Calculated properties

orthorhombic BaCu₆Ge₂S₈ in Pbcm, No. 57, Cu_Ba; r²SCAN with HSE06 band edges; (0/-) thermodynamic transition level above the valence band edge: 0.09 eV; (0/-) thermodynamic transition level below the conduction band edge: 2.00 eV; (-/3-) thermodynamic transition level above the valence band edge: 1.95 eV; (-/3-) thermodynamic transition level below the conduction band edge: 0.14 eV
hexagonal WRu₃ in P6₃/mmc, No. 194, (0001) face, outermost layer WRu₃, subsurface WRu₃; r²SCAN; vacuum work function: 4.67 eV